PBEsol ΔSCF on HSE06 geometries predicts that a Zr atom (bonded to 6 O at 2.03 to 2.29 Å and 1 H at 2.15 Å; bonded to the added H; 1.1 Å into the orthorhombic Hf0.5Zr0.5O2 from the interface) at interstitial H (charge -1; 0.4 Å into the amorphous SiO2 from the interface) in a stack of orthorhombic Hf0.5Zr0.5O2(100)/amorphous SiO2 stack (remark: atoms' shifts narrowly missed their lab check; one small model of the interface; the alloy is an ordered stand-in) has a Zr 3d CLS vs. the same atom with the defect absent of -0.39 eV and a final-state (screening) contribution to the Zr 3d binding energy shift relative to the same atom in the defect-free structure of -0.06 eV.

r2SCAN ΔSCF gives an O-site vacancy complexed with Cl replacing O in monoclinic zirconia [P21/c] (charge +1, on the O site with 3 Zr at 2.05 to 2.16 Å, atom: Zr with 5 O at 2.06 to 2.24 Å and 1 Cl at 2.53 Å, 2.1 Å from the defect) (remark: such values missed their lab check, which had only other elements) a Zr 3d binding energy shift with respect to the pristine bulk of -0.65 eV, an initial-state contribution to the Zr 3d core-level shift relative to the perfect crystal of 0.15 eV and a ΔE_B(Zr 3d) due to final-state effects (vs. the pristine host) of -0.80 eV.